Calculated properties

thermal ALD of Rh on Rh(111) from Rh(CH2CHCHCH2)Cp, then HCOOH (doses: 10 Pa for 2 s then 100 Pa for 10 s, with 5 s purges) was studied in a mean-field microkinetic model on rev-vdW-DF2 (worse than guessing on published processes) (remark: this model missed its lab check; the precursor already loosens a ligand as it lands; the model has no sink for the precursor's carbon, so any that stays limits growth; no growth of Rh, with solid C favoured; that may be false, as this functional puts deposition too far uphill), where its net Rh gain per ALD cycle at a substrate temperature of 100 °C equals 0.00 atoms/nm², its net Rh gain per ALD cycle at a substrate temperature of 200 °C equals 0.00 atoms/nm², its net Rh gain per ALD cycle at a substrate temperature of 300 °C equals 0.00 atoms/nm² and its net Rh gain per ALD cycle at a substrate temperature of 400 °C equals 0.043 atoms/nm².